DFT results

* L12 Fe$_3$Ge, substitutional Zn on the Ge site, 1 in 8: MACE-MPA-0 (machine-learned potential) substitution energy 0.5 eV
* barium zinc aluminum germanide BaZn$_2$AlGe [I4mm], (1 0 0)-oriented surface, 8.9 Å film: HSE06 calculated band gap 0.0 eV